Crystal  System  Functional  N-H distance at the transition state (a bond that the reaction forms) [Å]  Ga-H distance at the transition state (a bond that the reaction breaks) [Å]  Ga-N distance at the transition state (a bond that the reaction breaks) [Å]  Lower bound on the transition state's imaginary frequency [cm-1]
otherwise H-terminated GaN(0001) slab with its in-plane lattice constants strained by +3.0%  reaction NH2* + H* → NH3(g) (recombinative desorption) at two neighbouring top atoms (Ga-NH2 and Ga-H), H-covered to 0.75 monolayer, 1.11 nm² periodic surface cell  r2SCAN+rVV10  1.45  1.80  1.93  1183